Calculated properties

- GaIn3S3Se3 (space group #1): DFT-LDA energy relative to the composition-weighted average of In3GaS6 and In3GaSe6 in their R3 forms 7.554 meV atom⁻¹